DFT results

isolated Ir adatom on Ir(111) with 0.25 ML C / r2SCAN+rVV10 (remark: not checked against measurements; the search for paths was incomplete; a lower route may have been missed; the added element's arrangement is assumed) / hopping diffusion barrier in the easiest direction: 1.762 eV
reaction Hf(NH3)(Cp)* → Hf(Cp)* + NH3* on Hf/N-terminated HfN(100) / r2SCAN+rVV10//rev-vdW-DF2 (remark: this method puts whole depositions too far uphill) / reaction energy (each species adsorbed separately): -0.40 eV
TiN (#225), C at a vacancy trap on the N sublattice / DFT (r2SCAN) (remark: not checked against measurements) / log10 of the vacancies per host atom needed to trap half of the C (100 °C): -95.5 / log10 of the vacancies per host atom needed to trap half of the C (400 °C): -52.6 / log10 of the vacancies per host atom needed to trap half of the C (800 °C): -32.7
the reaction Al(CH3)2Cl* → Al(CH3)Cl* + CH3* on Al-terminated Al3Ta(110) precovered with 15.1 F per nm², 1.4 nm² cell / harmonic transition-state theory on r2SCAN+rVV10//rev-vdW-DF2 (remark: the same calculation in rev-vdW-DF2 missed its lab check on clean surfaces' barriers; the surface itself rearranges; the layer rearranges into a lower form than its reference; the layer has a lower arrangement that the search missed; the saddle has no imaginary mode on a rigid slab; counts from the reactant's rearranged layer; the search may have missed a lower arrangement of the layer; may include a further rebuilding of the surface; may be too fast, as any rise to the separated fragments isn't counted) / log10 of the forward rate constant in s⁻¹ (200 °C): -8.8 / log10 of the forward rate constant in s⁻¹ (300 °C): -5.3 / log10 of the forward rate constant in s⁻¹ (400 °C): -2.8
α-quartz SiO2 (P3221), C on Si's site next to S on O's site, in its lowest form at each charge / hybrid DFT (HSE06) (remark: not checked against measurements) / lowest principal value of the elastic dipole (positive if it expands the crystal) (charge 0): -8.1 eV / middle principal value of the elastic dipole (positive if it expands the crystal) (charge 0): -3.6 eV / highest principal value of the elastic dipole (positive if it expands the crystal) (charge 0): 3.5 eV
bare monoclinic ZrO2(-111), O atom (bonded to C, and to Zr of the surface; one of 2 alike) of intact adsorbed CO2, coverage 0.75 per nm² / r2SCAN ΔSCF on r2SCAN+rVV10 geometries (remark: its lab check passed, but had no case like this) / core-level O 1s binding energy (from the vacuum level of the adsorbate-free surface, calibrated to one measured line): 536.45 eV / core-level O 1s binding-energy shift (relative to the substrate's own line): 1.30 eV / initial-state part of the O 1s shift (relative to the substrate's own line): 0.15 eV / final-state (screening) part of the O 1s shift (relative to the substrate's own line): 1.15 eV
Co (#225), atomic chlorine adsorbed on the (111) surface, non-reconstructed (332) vicinal, 11.3 Å terraces separated by close-packed type-B steps with triangular microfacets, Cl at the step in 2-fold coordination with edge Co, Cl–Cl spacing 7.3 Å along the step / r2SCAN+rVV10 on rescaled PBEsol geometries / magnetic moment of Cl: 0.1 μB
an O vacancy with added H near the interface of amorphous Al2O3 on amorphous SiO2, 0.5 Å into the amorphous SiO2 from interface 1 / hybrid DFT (HSE06) (remark: one site in one model; a metastable level; the defect moves or rebonds away from this site; includes a wider rearrangement of the stack; this method missed its lab check) / transition level above valence band of amorphous Al2O3 (0/-1): 3.68 eV